Computed values

InSbSeTe2, free-standing 2D crystal
functional: PW91
electron affinity: 5.0 eV

PbSe, free-standing 2D crystal
functional: HSE06+D3(BJ)
remark: doubtful
electron affinity: 4.4 eV

ordered In0.75Ga0.25Te0.5Se0.5, free-standing 2D crystal, uniaxially strained in-plane by +2%, normal to a shortest lattice vector
functional: HSE
electron affinity: 4.0 eV

PtS2Se2Zr, free-standing 2D crystal, uniaxially strained in-plane by +3%, normal to a shortest lattice vector
functional: TPSS
remark: doubtful
electron affinity: 4.8 eV

Te2W, free-standing 2D crystal, both in-plane lattice constants changed by +3%
functional: HSEsol
electron affinity: 3.9 eV

BiS6Sb3, free-standing 2D crystal, uniaxially strained in-plane by +1%, normal to a shortest lattice vector
functional: LDA
remark: doubtful
electron affinity: 3.9 eV

ordered AlSe0.5S0.5, free-standing 2D crystal, both in-plane lattice constants changed by +3%
functional: r2SCAN+D4
electron affinity: 3.9 eV

Br6CrFe, free-standing 2D crystal
functional: HSE
electron affinity: 5.1 eV

SSeSn, free-standing 2D crystal
functional: vdW-DF-C09
remark: doubtful
electron affinity: 5.2 eV

GeSSe, free-standing 2D crystal, both in-plane lattice constants changed by +3%
functional: LDA
remark: doubtful
electron affinity: 6.2 eV

GeSnS2Se2, sheet, +1.2% biaxial strain in its plane
functional: HSE
electron affinity: 5.4 eV

As, sheet, +2% uniaxial strain in its plane, at right angles to a shortest lattice vector
functional: HSE
electron affinity: 3.6 eV

Cl2Mn, free-standing 2D crystal, keeping the CoCl2 lattice
functional: r²SCAN
electron affinity: 4.1 eV

PtS3SeSn, free-standing 2D crystal, uniaxial Δa/a_0 = +1.5%, with a the shortest lattice vector
functional: GGA-PBEsol
remark: doubtful
electron affinity: 5.0 eV

GeSe6Sn2, free-standing 2D crystal, both in-plane lattice constants changed by +3%
functional: HSE06@PBE
electron affinity: 5.4 eV

PtSSe, free-standing 2D crystal
functional: GGA-PBEsol
remark: doubtful
electron affinity: 4.8 eV

WMoSe4, sheet, +2.25% uniaxial strain along a shortest lattice vector, other dimensions held
functional: HSE
electron affinity: 3.7 eV

SnSe2, sheet, +2.4% biaxial strain in its plane
functional: GGA-PBE
electron affinity: 5.4 eV

Sc2Sb2SeS3Te2, sheet
functional: r²SCAN
remark: doubtful
electron affinity: 4.7 eV

CaO4Sn3, free-standing 2D crystal
functional: r²SCAN
remark: doubtful
electron affinity: 3.2 eV

ordered In0.5Ga0.5Se, free-standing 2D crystal, both in-plane lattice constants changed by -0.75%
functional: optB86b-vdW
remark: doubtful
electron affinity: 4.3 eV

ordered GeS0.5Se0.5, free-standing 2D crystal, both in-plane lattice constants changed by +4%
functional: LDA
electron affinity: 3.8 eV

S2W, free-standing 2D crystal, both in-plane lattice constants changed by +0.75%
functional: LDA
electron affinity: 4.1 eV

B2InN3, free-standing 2D crystal, +3% in-plane uniaxial strain perpendicular to the shortest lattice vector, other dimensions fixed
functional: LDA
electron affinity: 2.4 eV